Computed values

GGA-PBEsol predicts that a neutral Al vacancy defect (v_Al) (next to 3 Al, 12 Co and 1 Nb) in trigonal TaNbCo8Al2 [P3m1, no. 156] (36-atom cell) has a density of states within about 0.4 eV of the Fermi level of 1.255 states/eV per atom, a spin polarisation near the Fermi level of -12.47 %, a net spin moment of the cell of 10.34 μB and a largest spin moment on one atom of 0.939 μB.

GGA-PBEsol gives tetragonal HoCo2Si2(100) [I4/mmm, no. 139] (3.8 Å film) a surface energy of 2.22 J/m2.

r2SCAN meta-GGA predicts that a neutral Co vacancy defect (v_Co) in tetragonal HfCoIn5 [P4/mmm, no. 123] (28-atom cell) has a density of states within about 0.4 eV of the Fermi level of 0.450 states/eV per atom.

r2SCAN meta-GGA gives rhombohedral Ca4RhAu3(10-10) [R-3m, no. 166] (4.3 Å film) a work function of 2.64 eV.

GGA-PBEsol predicts that tetragonal MnNi2Cu(100) [I4/mmm, no. 139] (5.4 Å film) has a surface energy of 2.39 J/m2.

r2SCAN meta-GGA predicts that tetragonal Fe4Ni5PtCu2 [I4/mmm, no. 139] has a magnetic moment of 1.22 μB/atom.

GGA-PBEsol predicts that a Te atom occupying a S lattice site (Te_S) in rhombohedral La8P3NS3 [R-3m, no. 166] (1 in 6) has a substitution energy of 1.73 eV.

In the lab, undoped HfS3 (ZrSe3 type, P21/m) shows an optical gap of 2.8 eV (optical absorption). rVV10 predicts that a Mg atom occupying a Hf lattice site (Mg_Hf) in monoclinic HfS3 [P2_1/m, no. 11] (25% Mg) (remark: doubtful: the cells may be in different spin or electronic states, so their differences needn't come from the stated change) has a theoretical widest gap near the Fermi level of 0.894 eV and a theoretical gap between filled and empty levels of 0.894 eV.

HSE06 hybrid DFT predicts that an I atom occupying a Te lattice site (I_Te) (site 1 of 3) in monoclinic Ca6SeTe5 [C2/m, no. 12] (1 in 20) has a theoretical widest gap near the Fermi level of 2.410 eV and a theoretical gap between filled and empty levels of 0.000 eV.

r2SCAN meta-GGA gives a Nb atom occupying a Ta lattice site (Nb_Ta) (next to 7 Al, 5 Cu, 1 Ta and 3 W) in monoclinic Ta3WCu4Al4 [Cm, no. 8] (1 in 9) a lattice constant a of 8.462 Å, a lattice constant b of 5.005 Å, a lattice constant c of 7.992 Å, a mean distance from the doped site to its 16 nearest neighbours of 2.922 Å and a change in volume per atom of 0.118 %.

GGA-PBEsol gives monoclinic Co6NiAgCu4 [Cm, no. 8] a volume of 11.3 Å³/atom.

GGA-PBEsol gives the (001) surface of ScNbP [Pnma] (12.3 Å film) a surface energy of 2.05 J/m2.